DFT results

C<sub>28</sub>H<sub>24</sub>N<sub>2</sub>O<sub>4</sub>Se<sub>4</sub> in P-1, No. 2; AK13 (remark: doubtful); electron band mass: 2.85 mₑ
CrIr<sub>2</sub>Ge in Fm-3m, No. 225; RPA@PBEsol (remark: doubtful: it includes the strain energy of another functional's geometry); formation energy from the elements: -0.07 eV per atom
CsKPdSi<sub>2</sub> in P-6m2, No. 187; LMBJ (remark: doubtful); m<sub>h</sub>* (harmonic average over directions): 0.723 mₑ
LaRhAuGa<sub>2</sub> in P4/nmm, No. 129; HSE06; formation energy from the elements: -0.83 eV per atom